Computed values

crystal & space group & theory & remark & formation energy from the elements [eV atom⁻¹] \\
\hline
Rh5CuGa4 & P4/mmm & PET-OMat-S (machine-learned potential) & - & -0.55 \\
strontium copper antimonide (SrCuSb) & P63/mmc, hexagonal & r²SCAN+SOC & - & -0.84 \\
Pd6Te5S & R32, rhombohedral & DFT (r2SCAN) & - & -0.32 \\
C2H8CdI2N4S2 & P21/c & SevenNet-l3i5+D3(BJ) (machine-learned potential) & - & -0.40 \\
barium zinc copper phosphide (BaZnCu2P2) & P-3m1, trigonal & rSCAN & doubtful: it includes the strain energy of another functional's geometry & -0.49 \\
Be2Hg3Se2Te3 & R3m, rhombohedral & PET-OMat-S (machine-learned potential) & - & -0.17 \\
Pd2Pt3Ni2 intermetallic & I4mm, tetragonal & DFT (PBEsol) & - & -0.01 \\
ordered In0.5Ga0.5Sb & P-4m2, tetragonal & OFR2 & - & 0.04 \\